First-principles data

1. AgAlGaKO$_{4}$ (P2$_{1}$): r²SCAN+rVV10 density-of-states mass of the electrons 0.41 mₑ, density-of-states mass of the holes 7.73 mₑ, electrons' least distance to the next band, among the states near their edge 3.35 eV, electron mass in the lightest direction 0.40 mₑ, electron mass in the heaviest direction 0.43 mₑ, distance from the electrons' edge to the other spin's 0.00 eV
2. BrGeSi (P-3m1): DFT-r2SCAN density-of-states mass of the electrons 0.57 mₑ, density-of-states mass of the holes 1.24 mₑ, electrons' least distance to the next band, among the states near their edge 0.48 eV, electron mass in the lightest direction 0.11 mₑ, electron mass in the heaviest direction 46.58 mₑ, distance from the electrons' edge to the other spin's 0.00 eV
3. lead zirconium tin selenide PbZr$_{2}$SnSe$_{6}$ (R-3): r²SCAN, without spin-orbit coupling, at 300 K density-of-states mass of the electrons 4.60 mₑ, density-of-states mass of the holes 3.31 mₑ
4. ordered Mg$_{0.2}$Zn$_{0.8}$O (P2$_{1}$): DFT-r2SCAN density-of-states mass of the electrons 0.25 mₑ, density-of-states mass of the holes 3.69 mₑ, electrons' least distance to the next band, among the states near their edge 3.33 eV, electron mass in the lightest direction 0.26 mₑ, electron mass in the heaviest direction 0.26 mₑ, distance from the electrons' edge to the other spin's 0.00 eV
5. strontium selenide SrSe$_{2}$ (P6$_{3}$/mmc): r²SCAN, without spin-orbit coupling, at 300 K density-of-states mass of the electrons 0.70 mₑ, density-of-states mass of the holes 3.39 mₑ
6. O$_{5}$S$_{2}$Sn$_{2}$Sr$_{3}$ (I4/mmm): r²SCAN+rVV10 density-of-states mass of the electrons 0.27 mₑ, density-of-states mass of the holes 3.70 mₑ, electrons' least distance to the next band, among the states near their edge 1.95 eV, electron mass in the lightest direction 0.22 mₑ, electron mass in the heaviest direction 0.31 mₑ, distance from the electrons' edge to the other spin's 0.00 eV
7. GeLiMg$_{2}$NO$_{3}$ (Pmn2$_{1}$): a calculation of effective masses (r²SCAN on HSE06's structure, without spin-orbit coupling) density-of-states mass of the electrons 0.37 mₑ, density-of-states mass of the holes 13.23 mₑ, mean hole mass 7.60 mₑ, electrons' least distance to the next band, among the states near their edge 2.95 eV, electron mass in the lightest direction 0.37 mₑ, electron mass in the heaviest direction 0.38 mₑ